Computed values

compound & space group & system & functional & remark & result \\
\hline
Ag1 Mg1 Sr1 & P4/nmm & - & HSE & - & formation energy from the elements -0.21 eV per atom \\
Co2 Ge2 Y1 & I4/mmm & +1.5% biaxial strain in the (001) plane & BEEF-vdW & without LO-TO splitting & maximum zone-center phonon frequency (no LO-TO splitting) 285 1/cm \\
CaLa2TiO6 & C2/m & - & HSE & - & formation energy from the elements -3.44 eV per atom \\
Ag2Al & Fm-3m & - & DFT-LDA & - & average volume per atom 17.8 Å^3/atom \\
Al1 As2 B1 & P-4m2 & +0.5% biaxial strain in the (001) plane & RS-DDH & - & calculated bandgap 1.24 eV \\
Ag2 Ge1 S1 Se3 Zn1 & Cm & - & PET-OMAD-S (machine-learned potential) & - & formation energy from the elements -0.29 eV per atom \\
Mo4 Ta1 W3 & Pmmm & +1.5% biaxial strain in the (100) plane, other dimensions held & r²SCAN & - & density of states within about 0.2 eV of the Fermi energy 0.499 states/eV per atom; strain energy 14.78 meV/atom; average in-plane stress (tensile positive) 9.348 GPa \\
Ge1 Mo1 Pd1 Si1 & Pmn2$_1$ & - & PET-OMat-S (machine-learned potential) & doubtful: it relaxed to a cell whose proportions differ from the given one's by over 8% & lowest zone-center optical phonon frequency (negative if imaginary) 81.30 1/cm \\
Ta3Mo3Pt2 & R32 & - & SG4 & - & calculated bandgap 0.00 eV \\
Ge1 S1 Y1 & P4/nmm & - & AM05+U & - & density of states within about 0.2 eV of the Fermi energy 0.335 states/eV per atom \\
Ga1 O3 V1 & R-3 & - & r²SCAN & without LO-TO splitting & maximum zone-center phonon frequency (no LO-TO splitting) 697 1/cm \\
Ga1 Mo1 Ni1 & I4mm & on the lattice of TaNiGa & GGA-PBEsol & - & lowest zone-center optical phonon frequency (negative if imaginary) 143.5 1/cm \\
Al1 Ga1 Te3 & Cc & +1% biaxial strain in the (100) plane & r²SCAN & - & average volume per atom 33.1 Å^3/atom \\
Si2CGe & Fmm2 & -2.4% uniaxial strain along [001] & GFN1-xTB (tight binding) & - & lowest zone-center optical phonon frequency (negative if imaginary) 132.1 1/cm \\
C1 Ni3 Ta8 & P422 & - & MACE-MPA-0 (machine-learned potential) & - & average volume per atom 15.1 Å^3/atom \\
Al1 Cu1 Ga1 Ti1 & Pmmm & - & GGA-PBEsol & - & bulk modulus B 130 GPa \\